PBEsol (partly with r2SCAN force constants) + T-matrix and Boltzmann transport predicts that W on In's site in bixbyite In2O3 in Ia-3 (C2-symmetric In site, charge +3, no free-carrier scattering, 1e20 defects/cm³) (remark: the same calculation in r2SCAN missed its lab check on dopants that give free carriers; the defect's scattering is probably a little low) has a relative lowering of the 300 K lattice thermal conductivity of 21 % and an increase in thermal resistivity at 300 K of 21 m K/kW.

r2SCAN+rVV10 gives XeF2 adsorbate on the clean (111) surface of platinum (non-dissociative adsorption, θ = 0.94 nm⁻²) (remark: a lower site may have been missed; at best metastable, as a reacted form is lower in r2SCAN+rVV10) an E_def,surf of 0.01 eV, a deformation energy of the adsorbate of 0.04 eV, an E_int between the deformed adsorbate and surface of -0.55 eV, a ΔE_c,nl on adsorption (nonlocal dispersion term) of -0.28 eV, an adsorption-induced change in zero-point energy of 0.00 eV and a highest normal-mode wavenumber of the adsorbate in the harmonic approximation of 509 cm^-1.

rev-vdW-DF2 gives solid Ca(diglyme)(C2H12B2N)2 (C2H12B2N has SMILES [BH3-][N+]([BH3-])(C)C) (orthorhombic molecular crystal, Pnma (No. 62), Z = 4) (remark: this method missed its lab check on differences between like compounds; this functional's sublimation energies depend on the pseudopotentials) a static sublimation energy without vibrational contributions of 150.2 kJ mol⁻¹, an enthalpy of sublimation at 298 K, estimated as the static sublimation energy minus 2RT of 145.3 kJ mol⁻¹, a negative of the intermolecular contribution to the lattice energy (−U_inter) of 157.1 kJ mol⁻¹ and a molecular relaxation energy (gas-phase minimum minus isolated molecule at its crystal geometry) of -6.9 kJ mol⁻¹.

r2SCAN + T-matrix and Boltzmann transport gives Re on Si's site in zinc-blende GeSi in F-43m (ordered model, charge -1, no free-carrier scattering, 1e20 defects/cm³) (remark: this method missed its lab check on dopants that give free carriers; the real, disordered material conducts heat much less well) an average inverse phonon lifetime due to defects at 0.5 THz of 0.055 ns⁻¹, an average inverse phonon lifetime due to defects at 1 THz of 1.2 ns⁻¹, an average inverse phonon lifetime due to defects at 1.5 THz of 13 ns⁻¹, an average inverse phonon lifetime due to defects at 2 THz of 180 ns⁻¹, an average inverse phonon lifetime due to defects at 3 THz of 93 ns⁻¹ and an average inverse phonon lifetime due to defects at 4 THz of 60 ns⁻¹.

HSE06 on r2SCAN geometries gives the 96 O atoms in underdense amorphous InGaZnO4 of density 4.75 g/cm³ (sample 8, generated by quenching, no defect introduced) (remark: such values missed their lab check; a learned potential made the glass) an average absolute nuclear quadrupole coupling constant C_Q of ¹⁷O across all sites of 4.62 MHz, a mean abs(C_Q) of ¹⁷O (74 sites, O–metal CN = 3) of 5.09 MHz and a mean abs(C_Q) of ¹⁷O (22 sites, O–metal CN = 4) of 3.05 MHz.

r2SCAN predicts that the point defect H_i in Ti in No. 194 (in equilibrium with H2 at 1 bar, compound phases excluded) (remark: beyond the dilute limit, so only a formal value) has a log₁₀ solubility of H (H/host atomic ratio) at 100 °C of 3.8, a log₁₀ solubility of H (H/host atomic ratio) at 400 °C of 0.6 and a log₁₀ solubility of H (H/host atomic ratio) at 800 °C of -0.8.

r2SCAN-D4/SMD//B3LYP-D4 with 12 explicit outer waters gives the conversion of aqueous [Hg(NH3)4]²⁺ to [Hg(NH3)5]²⁺ by uptake of one NH3 (remark: the same calculation in ωB97M-V/SMD missed its lab check; the method's mean absolute error on like measurements is 1.9 log units) a log10 of the association constant at 25 °C of -0.6.

r2SCAN on HSE06 geometries predicts that C on Si's site next to interstitial H in 4H-SiC in P63mc (4H polytype, charge 0, spin 1/2, on the hexagonal site of Si, about Cs symmetry, nucleus: Si with 4 C at 1.88 to 1.90 Å, 2.62 Å from the atom with the most spin, mean of 2 alike) (remark: the isotropic part lacks core polarization) has a ²⁹Si isotropic hyperfine coupling constant of -64.6 MHz and a ²⁹Si anisotropic HFCC A_aniso (A∥ = A_iso + 2A_aniso) of -3.60 MHz.

transition-state theory on rev-vdW-DF2//r2SCAN+rVV10 predicts that RuO4 adsorbed on a full inhibitor layer of hexafluoroacetylacetone (enol) (bound by Hhfac → C5HO2F6* + ½ H2; 2.7 per nm²), less one molecule per cell, on bare Cu(111) (1.48 nm² cell) (remark: not checked against measurements; with estimated vibrations) has an Arrhenius activation energy for molecular desorption (250 °C) of 2.62 eV, a log10 of the rate constant for non-dissociative desorption in s⁻¹ at 150 °C of -14.2, a log10 of the rate constant for non-dissociative desorption in s⁻¹ at 250 °C of -8.2 and a log10 of the rate constant for non-dissociative desorption in s⁻¹ at 350 °C of -4.2.

r2SCAN+rVV10 gives InMe3 adsorbed on TiN(111), with a full layer of O in the places of the next N, and H on one O in three (non-dissociative adsorption, θ = 1.08 nm⁻²) (remark: not checked against measurements; an idealized termination) an adsorption energy (negative if bound) of -1.28 eV.

r2SCAN predicts that Na diffusion by exchange with a vacancy in Ru in No. 194 (substituting for Ru, as a complex with a vacant Ru site) has a Bader charge on Na at the saddle point of 0.74 e, a magnetic moment of Na at the transition state of 0.0 μ_B, a V_rel (saddle point) of 1.8 Å³ and a minimum Na-Ru distance at the transition state of 2.63 Å.

ωB97M-V/SMD//B3LYP-D4 with no outer waters predicts that the aqueous conversion of [Zr(H2NSO3)(OH)3(H2O)3] (capped octahedral, singlet, ligand bound by 1 sulfuryl O) to [Zr(H2NSO3)(OH)3(H2O)2] (octahedral, singlet, ligand bound by 1 sulfuryl O) (balanced by liquid water; ligand, in any protonation state: sulfamate) (remark: not checked against measurements) has a ΔG° at 25 °C of -15.3 kJ mol⁻¹.